{"formula": "strontium nitrate", "sg": "Pa-3", "xc": "DFT-r2SCAN", "square root of the per-axis mean-square displacement (MSD) of Sr at 0 K [Å]": 0.046, "square root of the per-axis mean-square displacement (MSD) of N at 0 K [Å]": 0.058, "square root of the per-axis mean-square displacement (MSD) of O at 0 K [Å]": 0.073}